Simulation summary

HSE06 run on SrThBr6 in No. 12 finished: computed band gap = 5.0 eV
HSE06 run on LiAgAt2 in No. 156 finished: computed band gap = 2.3 eV
HSE06 run on Ba2GdFeO6 in No. 225 finished: computed band gap = 1.9 eV
r2SCAN run on Mg2ZnAl3 in No. 8 finished: computed band gap = 0.0 eV
HSE06 run on Na6SnO5 in No. 107 finished: computed band gap = 3.4 eV
r2SCAN run on Ca3PdAl3 in No. 12 finished: computed band gap = 0.0 eV
r2SCAN+U run on NaTiVF6 in C2/c finished: computed band gap = 1.6 eV
HSE06 run on Ca6Co(CN2)2N3 in No. 18 finished: computed band gap = 2.4 eV
r2SCAN run on BaScNpO6 in No. 163 finished: computed band gap = 1.5 eV
HSE06 run on Ca4Hf4O11 in No. 6 finished: computed band gap = 1.5 eV
HSE06 run on LiYZn2Ge2 in No. 164 finished: computed band gap = 0.0 eV
HSE06 run on NaTlCeCl6 in No. 163 finished: computed band gap = 2.1 eV
r2SCAN run on Co6Ni8Pt in No. 148 finished: computed band gap = 0.0 eV
HSE06 run on SrSnGe2S6 in No. 15 finished: computed band gap = 2.0 eV
HSE06 run on C38H38O4 in No. 2 finished: computed band gap = 3.9 eV
HSE06 run on Li2TlBr3 in No. 115 finished: computed band gap = 4.2 eV
r2SCAN+rVV10 run on Y3AuTe2 in No. 70 finished: computed band gap = 0.0 eV
r2SCAN run on TlAcNb2O7 in No. 123 finished: computed band gap = 2.1 eV
HSE06 run on Rb2LiTiBr6 in No. 12 finished: computed band gap = 2.4 eV
HSE06 run on BaLa2Se3 in No. 164 finished: computed band gap = 0.0 eV
r2SCAN+rVV10 run on KVBrCl6 in No. 5 finished: computed band gap = 0.7 eV
HSE06 run on Tl3Co2PaO6 in No. 12 finished: computed band gap = 1.1 eV
HSE06 run on Cr4SnSe8 in No. 216 finished: computed band gap = 0.0 eV
HSE06 run on Rb3IrO2 in No. 58 finished: computed band gap = 2.6 eV
r2SCAN run on La2Mn3ZnGe4 in P-4m2 finished: computed band gap = 0.0 eV
HSE06 run on KFe2Br8 in No. 12 finished: computed band gap = 1.4 eV
r2SCAN+rVV10 run on ordered Cs1.5K0.5ThTe3 in No. 12 finished: computed band gap = 1.5 eV
HSE06 run on Sc6TeO12 in No. 148 finished: computed band gap = 5.4 eV
r2SCAN+U+rVV10 run on KCaTiBr6 in C2/c finished: computed band gap = 1.7 eV
r2SCAN run on In2NpO6 in No. 136 finished: computed band gap = 1.8 eV
HSE06 run on Cs3Dy2ScTe6 in No. 12 (remark: 4f levels left out) finished: computed band gap = 1.8 eV
HSE06 run on ScAm2NbO7 in Imma finished: computed band gap = 2.5 eV